First-principles data

As measured, MgCO3 (magnesite, R-3c) has a formation enthalpy of -1113.6 kJ/mol (298 K, assessed for consistency with phase equilibria). magnesium carbonate (space group R32, no. 155) was studied in r2SCAN+rVV10, where its ΔEf equals -2.21 eV per atom.
Within r2SCAN+rVV10, Ac2TeSe (space group P4/mmm) is found to have a modulus of elasticity in shear of 35 GPa and a modulus of elasticity of 87 GPa.
Within r2SCAN+rVV10, CuZr16Br31 (space group R3m, no. 160) is found to have a ΔEf of -1.43 eV per atom.
Within DFT-r2SCAN, the (111) surface plane of TiPt5Al (space group P4/mmm, no. 123) is found to have a surface energy of 2.07 J/m2.
Within DFT-r2SCAN, TlNbB2O6 (space group Pna2_1, no. 33) is found to have a calculated energy band gap of 3.91 eV.
WGe (space group P4/nmm, no. 129) was studied in DFT-r2SCAN, where its magnetization M equals 0.00 μ_B/atom.
Within DFT-r2SCAN, Rh3Pd4As10P4 (space group P2_1/c, no. 14) is found to have a mean atomic volume of 17.1 Å³/atom.
Within DFT-r2SCAN, LuCuS2 (space group P3m1, no. 156) is found to have a calculated direct gap Eg^dir of 2.28 eV.
Cu2InBSe4 (space group I-4) (compare: mixture) was studied in BEEF-vdW against the same mixture relaxed again, where its reaction energy for formation from competing phases with the BEEF-vdW functional equals 53 meV/atom.
The (-111) surface plane of ordered Cs2Li2CuGaSe2.5S1.5 (space group P1, no. 1) was studied in DFT-r2SCAN, where its surface energy equals 0.35 J/m2.
Within DFT-r2SCAN, the (150) surface plane of WNiB2 (space group Cmcm, no. 63) is found to have a surface energy of 2.19 J/m2.
BaHf6N9 (space group P2/m, no. 10) was studied in DFT-r2SCAN, where its theoretical density equals 9.74 g cm⁻³, its energy relative to competing phases equals 123 meV/atom, its crystal binding energy relative to isolated atoms equals 6.85 eV per atom and its density of states at the Fermi level equals 0.38 per eV per atom.
The (201) surface plane of Mo3B2 (space group P4/mbm, no. 127) was studied in DFT-r2SCAN, where its surface energy equals 2.81 J/m2.
BeWO4N2 (space group P6_3mc, no. 186) was studied in r2SCAN+rVV10, where its self-trapping energy of the hole polaron equals 0.30 eV and its hole polaron level depth (ε_pol − E_VBM) equals 0.75 eV.
BiTi6S13Cl (space group R3, no. 146) was studied in HSE06+D3, where its calculated energy band gap equals 1.50 eV.
In the lab, CdSiAs2 (I-42d) shows a band gap of 1.55 eV (chalcopyrite, 298 K, direct). chalcopyrite CdSiAs2 (space group I-42d) was studied in DFT-r2SCAN, where its calculated energy band gap equals 1.09 eV.